{"formula": "CsAuI6", "sg": "P-1", "case": "197Au Mössbauer spectrum", "xc": "r2SCAN+rVV10", "Au quadrupole splitting [mm/s]": 1.42, "zz component of the Au electric-field-gradient tensor in its principal axis system [×10²¹ V/m²]": 12.6, "asymmetry parameter of the electric field gradient at Au": 0.60}
{"formula": "Y6Pt2AsSe3", "sg": "C2/m, monoclinic", "xc": "DFT-r2SCAN", "cell volume per atom [Å³ per atom]": 24.6}
{"formula": "MoPdPt", "sg": "Pnma, orthorhombic", "xc": "DFT-r2SCAN", "asymmetry parameter of the electric field gradient at Mo": 0.02}
{"formula": "SrAl2As2O7", "sg": "R32", "xc": "DFT-r2SCAN", "root-mean-square displacement of Sr along one axis at 0 K [Å]": 0.044, "root-mean-square displacement of Al along one axis at 0 K [Å]": 0.046, "root-mean-square displacement of As along one axis at 0 K [Å]": 0.040, "root-mean-square displacement of O along one axis at 0 K [Å]": 0.062}
{"formula": "Zr3O3N2", "sg": "Cm, monoclinic", "case": "vanadium-for-zirconium substitution, 2a (0.67, 0, 0.19), allowed μi giving the lowest defect ΔHf", "xc": "r2SCAN with HSE06 band edges", "remark": "further charges may be stable", "defect formation energy at the valence band maximum (q = +1) [eV]": 0.30}
{"formula": "LaIrIn2Bi", "sg": "P4/mmm, tetragonal", "case": "193Ir Mössbauer spectroscopy", "xc": "r2SCAN+rVV10", "Ir quadrupole splitting [mm/s]": 9.39, "zz component of the Ir electric-field-gradient tensor in its principal axis system [×10²¹ V/m²]": 60.9, "asymmetry parameter of the electric field gradient at Ir": 0.00}
{"formula": "BaPdAuGe2", "sg": "P4/nmm", "xc": "DFT-r2SCAN", "zz component of the Pd electric-field-gradient tensor in its principal axis system [×10²¹ V/m²]": -0.33, "asymmetry parameter of the electric field gradient at Pd": 0.00}
{"formula": "Cu2HfTe3", "sg": "C2/m", "case": "interstitial H", "xc": "DFT-HSE06", "(-1/0) charge transition level above the VBM [eV]": 0.02, "(-1/0) charge transition level below the CBM [eV]": 0.53}
{"formula": "Sc4Co3Cu", "sg": "P4/mmm, tetragonal", "xc": "r2SCAN + SOC", "magnetocrystalline anisotropy coefficient [MJ/m³]": -0.031, "magnetocrystalline energy [meV per magnetic atom]": -0.0082}
{"formula": "U2Cu4As5", "sg": "I4/mmm, tetragonal", "xc": "DFT-r2SCAN", "N(EF) [per eV per atom]": 0.48}
{"formula": "MoCo3Ga2", "sg": "P4/mmm", "xc": "r2SCAN + SOC", "magnetocrystalline anisotropy coefficient [MJ/m³]": 0.29, "magnetocrystalline energy [meV per magnetic atom]": 0.044}
{"formula": "corundum (alumina)", "case": "boron-for-aluminum substitution, under the most favorable growth conditions for the defect", "xc": "r2SCAN with HSE06 band edges", "defect formation energy at the valence band maximum (q = +3) [eV]": 0.43, "defect formation energy at the valence band maximum (q = +2) [eV]": 0.88, "defect formation energy at the valence band maximum (q = +1) [eV]": 0.19}